Simulation summary

Q: What does r2SCAN+rVV10 give for a surface Mo atom (bonded to H and 10 Mo, and to Ga of the adsorbate; 0.1 Å above the adsorbate-free surface's top heavy atom) beside intact adsorbed GaEt3 on bare Mo(110) surface (coverage 0.89 per nm²) (remark: at best metastable, as a reacted form is lower)?
A: The interatomic distance between bonded Mo and H atoms is 2.14 Å, the Mo-Mo bond length (min) is 2.71 Å, the length of the longest molybdenum–molybdenum bond is 3.24 Å and the interatomic distance of the Mo-Ga bond (substrate to adsorbate) is 2.74 Å.